r2SCAN gives TaSn intermetallic in #194 a lowest optical phonon frequency at Γ (imaginary shown as negative) of -45.04 1/cm.
In the lab, UCu2Ge2 (ThCr2Si2 type, I4/mmm) shows a band gap of 0 eV (a metal, no gap). HSE06 predicts that UCu2Ge2 (uranium copper germanide) in #129 has a theoretical bandgap energy of 0.00 eV.